reaction Mo(PhMe)2(g) + 3 H2(g) → Mo(s) + PhMe(g) + 7/2 C2H4(g) / optB88-vdW//rev-vdW-DF2 (remark: this method missed its lab check, putting depositions too far uphill) / electronic reaction energy -0.15 eV / reaction free energy with each gas at 1 bar (200 °C) -0.93 eV / reaction free energy with each gas at 1 bar (300 °C) -1.16 eV / reaction free energy with each gas at 1 bar (400 °C) -1.39 eV